Computed values

We ran r²SCAN+rVV10 on an O vacancy near the interface of monoclinic HfO2(001) on amorphous SiO2 (2.5 Å into the monoclinic HfO2 from interface 1, total charge 0, reaction: among the atoms of the O vacancy + H2, a step that breaks Hf-H and forms Hf-H and Hf-H) (remark: one path at one site in one model; the path dips below its end; the products have a lower arrangement; not checked against measurements) and found that its final-state energy relative to the isolated neutral site and gas-phase H₂ is -0.86 eV.